First-principles data

1. rhombohedral barium titanate, substitutional Mn impurity at the Ti site (Mn_Ti): HSE06 nearest-neighbor Mn-O distance (charge state +3) 1.82 Å, magnitude of the Mn displacement from its lattice site for defect charge +3 0.20 Å, nearest-neighbor Mn-O distance (charge state +2) 1.85 Å, magnitude of the Mn displacement from its lattice site for defect charge +2 0.31 Å, nearest-neighbor Mn-O distance (charge state +1) 1.82 Å, magnitude of the Mn displacement from its lattice site for defect charge +1 0.26 Å